Computed values

Compound, Case, Theory, Result
pre-reactive complex for the protonolysis reaction ZrCl2F2 + HF → ZrClF3 + HCl in the gas phase, in the singlet electronic state, ωB97X-D3(BJ), d(Zr–Cl) for the bond broken by the reaction 2.39 Å; Mayer bond order (MBO) of the Zr–Cl bond cleaved during the reaction 0.91; d(H–F) for the bond broken by the reaction 0.94 Å; Mayer bond order (MBO) of the H–F bond cleaved during the reaction 0.89; distance between the Zr and F atoms that become bonded in the reaction 2.47 Å; MBO of the Zr–F bond that forms in the reaction 0.20
pre-reactive complex for the protonolysis reaction ZrCl4 + CH3CH2OH → Zr(CH3CH2O)Cl3 + HCl in the gas phase, in the singlet electronic state, ωB97X-D3(BJ), d(Zr–Cl) for the bond broken by the reaction 2.37 Å; Mayer bond order (MBO) of the Zr–Cl bond cleaved during the reaction 0.97; d(H–O) for the bond broken by the reaction 0.97 Å; Mayer bond order (MBO) of the H–O bond cleaved during the reaction 0.94; distance between the Zr and O atoms that become bonded in the reaction 2.30 Å; MBO of the Zr–O bond that forms in the reaction 0.29